First-principles data

Task: estimate the DFT (r2SCAN) result for CsGe3VO9 (P-6c2).
Answer: highest spin moment of any atom 0.000 Bohr magnetons

Q: What does HSEsol give for TiZrBa2O6 (Imm2) (constrained to the Pb2ZrTiO6 lattice)?
A: The computed Eg (direct) is 3.697 eV.

Task: estimate the PET-MAD-S 1.6 (machine-learned potential) result for HgCd4Mg2Se7 (R3m).
Answer: E_form -0.89 eV per atom

Q: What does rVV10 give for AlB3N4 (C2/m) (under biaxial strain of -0.5% in the (001) plane)?
A: The cell length a is 9.089 Å, the lattice parameter b is 5.243 Å, the mean nearest-neighbor separation is 1.501 Å, the minimum first-shell distance around N is 1.442 Å and the longest N bond length in the first coordination shell is 1.551 Å.